Simulation summary

[optB86b-vdW] RbAuCl3 in C2/m, #12: magnetic moment per atom = 0.00 μB per atom
[r²SCAN+rVV10] NaAlBr4 in I4_1/a, #88: magnetic moment per atom = 0.00 μB per atom
[r²SCAN+rVV10] Rb2CdSiTe4 in I-42m, #121: magnetic moment per atom = 0.00 μB per atom
[PBE] Ti4Mo3Zn in P4mm, #99: magnetic moment per atom = 0.00 μB per atom
[PBEsol] LiNiAlSi in F-43m, #216: magnetic moment per atom = 0.00 μB per atom
[r2SCAN] Na3Mg2TaO6 in C2/m, #12: magnetic moment per atom = 0.00 μB per atom
[HSE06] Ba2CdWO6 in C2/m, #12: magnetic moment per atom = 0.00 μB per atom
[r2SCAN] Na3Hg6Sn4F23 in C2, #5: magnetic moment per atom = 0.00 μB per atom
[vdW-DF-cx] Tl2(BH4)Cl in R3m, #160: magnetic moment per atom = 0.00 μB per atom
[r²SCAN+rVV10] SrN2 in I4/mmm, #139: magnetic moment per atom = 0.00 μB per atom
[r²SCAN+rVV10] α-quartz-type GaAsO4 in P3121: magnetic moment per atom = 0.00 μB per atom
[r2SCAN] cubic BAs: magnetic moment per atom = 0.00 μB per atom